First-principles data

| crystal | symmetry | system | theory | remark | result |
|---|---|---|---|---|---|
| amorphous oxide of In and Ga in the atomic ratio 2:1 | - | In atom (bonded to 7 O; 3.79 Å from the defect) at an O vacancy holding two H (charge 0; as two H on metals; the missing O was bonded to 4 In; nearest metals In at 2.1 Å, In at 2.2 Å, In at 2.6 Å, In at 2.6 Å and In at 3.5 Å) | LAK on r2SCAN geometries | such values missed their lab check, which had only other elements; a learned potential made the glass | indium-115 quadrupolar coupling C_Q 233 MHz |
| HCl adsorbed on the bare (111) facet of Cu | - | coverage 1.14 per nm², intact | r2SCAN+rVV10 | this method missed its lab check | adsorption energy E_ads (negative = exothermic) -0.25 eV |
| solid Ru(C4H6)(CO)3 (C4H6 has SMILES C=CC=C) | - | molecular crystal, space group Pnma, 4 formula units per primitive cell, hypothetical packing copied from the Fe analogue | r2SCAN+rVV10//rev-vdW-DF2 | the same calculation in rev-vdW-DF2 missed its lab check on differences between like compounds | static sublimation energy without vibrational contributions 80.0 kJ/mol; ΔH_sub(298 K) 74.6 kJ/mol |
| trigonal Al₃Ni₂ | P-3m1 | - | DFT-r2SCAN | - | mean net atomic charge of Ni from Bader (QTAIM) analysis -2.64 e; mean net atomic charge of Al from Bader (QTAIM) analysis 1.76 e |
| hydrogenated amorphous SiC with 42 atomic percent hydrogen (simulated as Si₄₀C₄₄H₆₀) | - | reaction Si-H + HCl → Si-Cl + H2 of one molecule with one Si-H bond, at one 1.51 Å bond picked as typical, with the attacked Si bonded to 1 H and 3 C, and the leaving H to 1 Si, in the product | r2SCAN+rVV10 | the glass is a bond-switching model | Si(attacked)–Cl(molecule) distance 2.13 Å |
| reaction Ir(acac)3* → Ir(CH3C(O)CC(CH3)O)(acac)2* + H* on Ir(111) precovered with 1.9 acac per nm² | - | 1.61 nm² cell, acac: acetylacetonate | RPBE//rev-vdW-DF2 | the barrier may be too high, as the path starts above the reactants' lowest state; any barrier to entering the layer is left out | transition-state level on the energy profile, with the gas-phase reactant as zero 4.95 eV |
| amorphous In-Ga-Zn-O (In:Ga:Zn = 1:2:1) | - | O atom (bonded to 1 Ga and 2 Zn; 3.64 Å from the defect) at an O vacancy (charge 0; the missing O was bonded to 1 In, 2 Ga and 1 Zn; nearest metals In at 1.4 Å, Ga at 1.8 Å, Zn at 2.5 Å, Ga at 2.5 Å and Ga at 3.5 Å) | DFT-r2SCAN | such values missed their lab check; a learned potential made the glass | ¹⁷O QCC (C_Q) 5.57 MHz; asymmetry parameter of the nuclear quadrupole interaction 0.43 |
| amorphous In-Ga-Zn-O (In:Ga:Zn = 1:1:4) | - | O atom (neighbours Zn at 1.98 Å (which has 3 O), Zn at 1.98 Å (4 O), In at 2.09 Å (5 O), In at 2.18 Å (6 O); 2.69 Å from the defect) at an O vacancy holding two H (charge 0; as two H on metals; the missing O was bonded to 1 In and 3 Zn; nearest metals Zn at 1.9 Å, Zn at 2.1 Å, Zn at 2.3 Å, In at 2.6 Å and Zn at 3.1 Å) | HSE06 ΔSCF on r2SCAN geometries | not checked against measurements; a learned potential made the glass | XPS chemical shift ΔE_b of the O 1s level relative to its mean in the defect-free film 0.47 eV |